According to r2SCAN+D4, the (012) face of Cu2BiSbSe2S2 (space group Pmn21, #31) has a surface energy of 0.46 J m-2.

According to r²SCAN, SnPt4Sb3 (space group P63/mmc, #194) has a magnetic moment of 0.00 μ_B/atom.

At the r²SCAN level, In3CdGeN5 (space group C2221, #20) shows a G-modulus of 62 GPa and a tensile modulus of 162 GPa.

According to PBEsol, ScHfN2 (space group P4/mmm) has a G-modulus of 190 GPa and a tensile modulus of 456 GPa.

According to DD-r2SCANH with spin-orbit coupling, Zr16Hf4O37S (space group P1, #1) has a lowest direct band-to-band transition energy minus band gap in DD-r2SCANH of 0.02 eV.

According to BEEF-vdW, on RPBE's structures, the (021) face of NiCu2Ge (space group Pmmn, #59) (slab: large) has an adsorption energy ΔE_H calculated with the BEEF-vdW functional of -0.25 eV, an adsorption energy ΔE_S calculated with the BEEF-vdW functional of -1.32 eV and a BEEF-vdW adsorption energy of H relative to that of S of 1.07 eV.

According to the study of doping limits (r2SCAN+rVV10, against HSE06's band edges), Al6Cd2Te11 (space group P1, #1) has a p-type pinning level E_pin − E_VBM of 0.63 eV, an n-type doping limit below the conduction band minimum of 0.85 eV and a minimum of the electron and hole doping limits of 0.63 eV.

According to r²SCAN, Cu as a dilute alloying solute in Zr5N2 (space group C2/c, #15) has a dilute heat of solution of Cu of 1.26 eV, a solution energy of Cu referenced to its chemical potential at saturation of 1.86 eV, a relaxation volume of the Cu solute of 13.7 Å³ and a heat of solution at saturation minus that from the element of 0.60 eV.